Simulation summary

Task: estimate the RPBE//rev-vdW-DF2 result for an adlayer of chd on Al-terminated RuAl(100) (1.61 nm² cell, chd: 1,3-cyclohexadiene) (remark: not checked against measurements; a forced packing, past saturation).
Answer: ΔE_ads per adsorbate (mean, 3.1 nm^-2, negative = exothermic) -0.02 eV, ΔE_ads per adsorbate (mean, 4.3 nm^-2, negative = exothermic) 0.95 eV, ΔE_ads per adsorbate (mean, 5.0 nm^-2, negative = exothermic) 1.46 eV and ΔE_ads per adsorbate (mean, 5.6 nm^-2, negative = exothermic) 2.07 eV

Q: What does rev-vdW-DF2 give for the reaction Al(C2H5)(Cp)* → Al(Cp)* + C2H5* on Al-terminated θ-CuAl2(001) (remark: this method missed its lab check; a bond is so stretched that an adsorbate may be little more than its pieces; the path may not begin at the reactant's pose)?
A: The energy barrier for the surface reaction from the adsorbed initial state is 0.37 eV.

Q: What does scalar-relativistic r2SCAN give for a free pair of neutral germanium and mercury atoms (lowest-lying state found, rV(r)/(Z_1Z_2) in atomic units) (remark: not checked against measurements)?
A: The Coulomb screening function at an internuclear distance of 2.4 Å is -4.09e-05.

Q: What does HSE06-D3(BJ)//r2SCAN+rVV10 give for the reaction SiH2I2(g) → SiH2I* + I* (dissociative adsorption) at two bonded surface atoms (bare Ge and bare Ge) on Ge(110) surface with all other surface sites capped by H (in-plane supercell area 1.36 nm²) (remark: r2SCAN+rVV10 missed its lab check on barriers)?
A: The activation energy from the adsorbed state is 0.14 eV, the TS energy vs. separated reactants is -0.66 eV, the Ea,rev is 1.79 eV and the effective energy barrier (largest climb from any state to any later state on the path) is 0.14 eV.

Task: estimate the r2SCAN+rVV10 result for a 4-atom Ni cluster on Ru(0001), with a quarter layer of O in hcp hollows (2×2) (lowest heaped or upright form) (remark: the slab's magnetism may be an artefact).
Answer: min. d(Ni–Ni), intracluster 2.27 angstrom, d_min to surface O 1.89 angstrom, total Bader charge of the cluster 0.84 e, net Hirshfeld spin moment of the cluster 2.9 μ_B and energy to detach the cluster from the support with its shape held frozen (positive if bound) 7.92 eV

Task: estimate the HSE06 ΔSCF on r2SCAN+rVV10 geometries result for a Zr atom (bonded to 4 Br, and to 2 O of the surface) of intact adsorbed ZrBr4 on α-cristobalite SiO2(101) with 4.9 Q³ silanols/nm² (adsorption density 0.61 nm⁻²) (remark: its lab check passed, but had no case like this; its calibration, in a metal, may not carry over; less sure for a transition metal in a compound).
Answer: Zr 3d5/2 core-level binding energy (CLBE, from the surface's pre-adsorption vacuum level, aligned to one measured peak) 188.31 eV

Q: What does B2GP-PLYP-D3(BJ)//ωB97X-D3(BJ) give for the gas-phase dissociative ionization e⁻ + BaF2 → BaF + F⁺ + 2 e⁻ (remark: not checked against measurements)?
A: The 0 K thermochemical threshold energy is 23.32 eV.

Task: estimate the r2SCAN+rVV10 result for a 5-layer WSe2 slab with the stacking sequence AbA BcB AbA BcB AbA (stacking sequence read from the bottom up, capital letters denote anions) (remark: not checked against measurements).
Answer: interlayer binding energy per interface 21.88 meV Å⁻²

Task: estimate the r2SCAN result for an O atom (bonded to 2 In and 1 Zn; 3.79 Å from the defect) at interstitial H (charge -1; as a hydroxyl; nearest metals Ga at 2.4 Å, Ga at 2.5 Å, Ga at 2.7 Å, In at 2.8 Å and Ga at 2.9 Å) in amorphous InGaZnO4 (remark: such values missed their lab check; a learned potential made the glass; it may ionize in a larger cell; metals trap two of the electrons, and in HSE06 such forms are almost never as stable as charge +1).
Answer: ¹⁷O quadrupolar coupling constant C_Q 4.76 MHz and EFG asymmetry parameter η 0.46

Q: What does LC-ωPBE-D3(BJ)/SMD//B3LYP-D4 give for the aqueous reaction Si(OH)3-N(SiH3)2 + HF + CH3COOH (Si–N cleavage, silicon nitride cluster model) (microsolvated by 3 additional H2O, c(preassociated etchant) = 1 mol/L, associative path) (remark: this method missed its lab check)?
A: The free energy of the pre-reaction complex with respect to the isolated reactants at 25 °C is 13.7 kJ mol⁻¹, the ΔG‡(TS1) vs. separated reactants (Si–F formation, 25 °C) is 59.1 kJ mol⁻¹, the Gibbs free energy of the first intermediate (adduct) relative to the separated reactants at 25 °C is 31.1 kJ mol⁻¹, the free energy at 25 °C of the second activated complex (2 hydrogen transfers) relative to the sum of the individual reactant free energies is 65.3 kJ mol⁻¹, the Gibbs free energy change from the separated reactants to the second intermediate, an adduct, at 25 °C is 14.6 kJ mol⁻¹ and the free energy of the third transition state (Si-N bond breaking) with respect to the isolated reactants at 25 °C is 25.7 kJ mol⁻¹.

Task: estimate the ωB97M-V/SMD//B3LYP-D4 with no outer waters result for [TiO(H2P2O7)(H2O)3] in water (distorted octahedral, singlet, ligand bound by 2 phosphoryl O, protonated at phosphoryl O ×2; ligand, in any protonation state: pyrophosphate).
Answer: lowest Wiberg bond order from Ti to the ligand's phosphoryl O 0.53, highest Wiberg bond order from Ti to the ligand's phosphoryl O 0.54, Wiberg bond index for Ti–O(oxido) 2.01, minimum titanium–water Wiberg bond index 0.13 and highest Wiberg bond index (WBI) between Ti and a coordinated water molecule 0.35

Task: estimate the r2SCAN-D4//ωB97X-D3(BJ) result for the ligand redistribution SiCl(CH3)3(g) + Si2H6(g) → SiH(CH3)3(g) + SiH3SiH2Cl(g) (remark: not checked against measurements).
Answer: activation enthalpy at 298 K relative to the separated reactants on the singlet surface 178.0 kJ mol⁻¹

Q: What does rev-vdW-DF2 give for Mo(NH3)(PF3) on Mo/N-terminated β-Mo2N(001) (remark: this method missed its lab check; some starts fell apart, so it may be short-lived)?
A: The reaction energy of formation from solid molybdenum and the gases HF, PH3, NH3 and H2 is -2.07 eV.

Q: What does r2SCAN-D4//PBE0-D3(BJ) give for the gas-phase reaction [MoMe5]2 → 2 MoMe5 (remark: not checked against measurements; a ground state's spin is unsure; the dimer is a loose pair)?
A: The dissociation enthalpy at 298 K is 10.9 kJ mol⁻¹.

Q: What does HISS + transition-state theory with r2SCAN prefactors give for O vacancy in amorphous In–Ga–Zn–O with a cation ratio In:Ga:Zn of 3:1:2 (averaged over samples) (remark: a learned potential made the glass; not checked against measurements)?
A: The base-10 logarithm of the defect diffusivity in cm²/s at 100 °C in the +2 charge state is -22.4, the base-10 logarithm of the defect diffusivity in cm²/s at 200 °C in the +2 charge state is -17.8, the base-10 logarithm of the defect diffusivity in cm²/s at 300 °C in the +2 charge state is -14.8 and the base-10 logarithm of the defect diffusivity in cm²/s at 400 °C in the +2 charge state is -12.8.

Q: What does RPBE on rescaled r2SCAN geometries give for a free-standing wire, 0.42 nm across and running along [111], of cubic PtAl (P213) (8-atom Al4Pt4 repeat unit) (remark: this method missed its lab check on elements' work functions; partly reconstructed from the ideal cut; counted from a Fermi level inside its gap)?
A: The Φ is 4.09 eV.

Q: What does r2SCAN+rVV10 give for a t-HfO2 (110) slab in vacuum (P42/nmc, 6 cation layers) (clean surfaces, biaxial strain ε = -1.5%, indices of the 3.6 × 3.6 × 5.2 Å bulk cell) (remark: not checked against measurements)?
A: The energy of the corresponding bulk at the same strain with respect to unstrained monoclinic (P21/c) bulk is 150.6 meV per cation.

Task: estimate the ωB97M-V//ωB97X-D3(BJ) result for the gas-phase reaction MoH2Cp2 + Si(NH2)3 → MoHCp2 + SiH(NH2)3 (second reactant: a molecular model of a K centre, which is a threefold Si with an unpaired electron; surface modeled: silicon nitride).
Answer: κ_Eckart (highest TS, 100 °C) 1, κ_Eckart (highest TS, 200 °C) 1, κ_Eckart (highest TS, 300 °C) 1 and κ_Eckart (highest TS, 400 °C) 1

Task: estimate the PBEsol result for hexagonal Cu3Sn (P63/mmc) (remark: not checked against measurements).
Answer: spin-summed Fermi surface area 31.3 Å⁻², average Fermi velocity 10.5 ×10⁵ m/s and N(EF) 0.258 states/(eV atom)

Q: What does PBEsol + Boltzmann transport with a constant relaxation time give for tetragonal Ba3Rh4Ge16 (I4/mmm) (structure optimized with r2SCAN) (remark: the same calculation in r2SCAN missed its lab check on Hall coefficients for a constant mean free path)?
A: The initial slope dρ_H/dB of the ordinary Hall resistivity for B ∥ a at 295 K (negative if electron-like) is -2.09 ×10⁻¹⁰ m³/C, the initial slope dρ_H/dB of the ordinary Hall resistivity at 295 K for B ∥ c (negative if electron-like) is 4.96 ×10⁻¹⁰ m³/C and the direction-averaged ordinary low-field Hall coefficient RH at 295 K (negative for electrons) is 0.264 ×10⁻¹⁰ m³/C.

Q: What does HSE06 give for Pca21-phase Hf0.5Zr0.5O2 with lanthanum on 6.25% of its cation sites, 1.56% of its O sites vacant to compensate and a further 1.56% vacant without compensation (unstressed, one Hf15Zr15La2O62 special quasi-random structure, single-domain, long axis labelled 1, positive 3 along the polarization relative to the fluorite parent phase) (remark: not checked against measurements)?
A: The 33 component of the piezoelectric stress tensor e is -1.44 C/m², the 31 component of the piezoelectric stress tensor e is -1.90 C/m², the 32 component of the piezoelectric stress tensor e is -1.68 C/m², the 15 component of the piezoelectric stress tensor e is -0.37 C/m² and the 24 component of the piezoelectric stress tensor e is 0.50 C/m².

Task: estimate the HSE06 on r2SCAN geometries result for a Ga atom (with a share of the trapped electrons; neighbours O at 1.88, 1.90 and 1.98 Å; nearest metal Zn at 2.33 Å; 4.4 Å from the defect) at interstitial H (charge -1; as a hydroxyl; nearest metals Zn at 2.3 Å, Ga at 2.3 Å, Ga at 2.5 Å, Ga at 3.2 Å and Zn at 3.3 Å) in amorphous Ga-Zn oxide (Ga:Zn = 1:1) (remark: such values missed their lab check; a learned potential made the glass; it may ionize in a larger cell; metals trap two of the electrons, and in HSE06 such forms are almost never as stable as charge +1; includes a lasting rearrangement of the glass).
Answer: ⁷¹Ga quadrupole coupling constant (C_Q) -22.8 MHz and EFG asymmetry parameter η 0.18

Q: What does r2SCAN give for hafnium on the molybdenum sublattice at the γus configuration for (112) slip by 1/2[11-1] in cubic Mo (Im-3m)?
A: The Bader charge of Hf at the site nearest the fault plane is 1.17 e, the distance between hafnium and its closest atom, for Hf on the site nearest the fault plane is 2.782 angstrom, the Bader charge of Hf far from the fault is 1.18 e, the distance between Hf and its closest neighboring atom, far from the fault is 2.777 angstrom and the ΔV_rel at a site remote from the fault plane is 4.1 Å³.

Q: What does PBE0-D3(BJ)//ωB97X-D3(BJ) give for the gas-phase dissociative ionization e⁻ + AlH(tBu) → AlH⁺ + tBu + 2 e⁻ (remark: not checked against measurements)?
A: The 0 K thermochemical threshold energy is 9.57 eV.